Computed values

Y3Ag2PdSi2Ge (Amm2)
functional: PET-OMat-S (machine-learned potential)
average volume per atom: 20.0 Å3/atom